## aqueous cleavage of the Si-Ge bond of Si(OSiH3)3-GeH3 (a cluster model of SiGe under its native oxide) by F⁻, 3 additional explicit water molecules, 1 M etchant, associative mechanism
ωB97M-V/C-PCM//B3LYP-D4 results
remark: this method missed its lab check; the change with temperature is unreliable; rough, as its top isn't a saddle; ωB97M-V's barriers for Ge and SiGe are far above those from measured etch rates
log10 of the reaction rate per bond in 1/s from the Eyring equation at 80 °C with 1 M etchant: 3.7

## HF2⁻ attack on a Ge(OH)3-SnH3 cluster representing GeSn with Ge–Sn bond rupture in aqueous medium, 3 additional explicit water molecules, 1 M etchant, associative mechanism
PBE0-D3(BJ)/SMD//B3LYP-D4 results
remark: this method missed its lab check; the change with temperature is unreliable
log10 of the reaction rate per bond in 1/s from the Eyring equation at 80 °C with 1 M etchant: -5.2

## the aqueous cleavage of the Si-N bond of SiF3-NHSiH3 (a cluster model of silicon nitride) by water (helped by HF), 3 further explicit waters, etchant at 1 mol/L, associative path
PBE0-D3(BJ)/SMD//B3LYP-D4 results
remark: this method missed its lab check; the change with temperature is unreliable; another path, with a much lower barrier, may be taken instead; rough, as its top isn't a saddle; ωB97M-V's Si-N barriers are far below those from measured etch rates
log10 of the reaction rate per bond in 1/s from the Eyring equation at 80 °C with 1 M etchant: 7.0

## neutral Ga–As bond hydrolysis in Ga(OH)2(H2O)–AsH2 (GaAs cluster model) in water, no further explicit waters, etchant at 1 mol/L, hydrolysis
LC-ωPBE-D3(BJ)/SMD//B3LYP-D4 results
remark: this method missed its lab check; the change with temperature is unreliable; the metal has fewer neighbors than in many solids, so may react far more easily than its film; the metal may hold too few waters; ωB97M-V's barriers on metals are below measured ones
log10 of the reaction rate per bond in 1/s from the Eyring equation for pure water at 80 °C: -0.4
log10 of the reaction rate per bond in 1/s from the Eyring equation for pure water at 160 °C: 1.1